First-principles data

Mo(110) (clean surface), reaction Ru(tmm)(CO)3 → Ru(tmm)(CO)2* + CO* (Ru(tmm)(CO)3 = tricarbonyl(trimethylenemethane)ruthenium) at a full inhibitor layer of acetylacetone (enol) (bound by Hacac → C5H7O2* + ½ H2; 3.3 per nm²), 1.54 nm² cell, gas at 10 Pa; transition-state theory on rev-vdW-DF2//r2SCAN+rVV10 (remark: not checked against measurements; a higher saddle may lie on the way; an unconfirmed saddle; with estimated vibrations); base-10 logarithm of the per-site net rate in s⁻¹ at 150 °C, assuming no competing reactions -31.6; base-10 logarithm of the per-site net rate in s⁻¹ at 250 °C, assuming no competing reactions -26.1; base-10 logarithm of the per-site net rate in s⁻¹ at 350 °C, assuming no competing reactions -22.3
MeOH adsorbed on amorphous Si2N2O with 1.7 NH2, 3.4 OH and 3.4 NH per nm², coverage 0.85 per nm², intact; r2SCAN+rVV10 (remark: one small patch, and a learned potential made the glass; the surface is metastable, as it has a lower form); length of the shortest O-H···O H-bond, measured from the surface H atom to the acceptor 1.70 Å; largest O-H bond length change upon adsorption 0.032 Å; largest C-O bond length change upon adsorption 0.011 Å; largest C-H bond length change upon adsorption -0.007 Å